DFT results

We ran B3LYP on In<sub>4</sub>Al<sub>4</sub>P<sub>4</sub>SbAs<sub>3</sub> (Cm) (remark: doubtful: it includes the strain energy of another functional's geometry) and found that its energy relative to the composition-weighted average of InAlPAs and InAlPSb in their Pm forms is -2.932 meV atom⁻¹.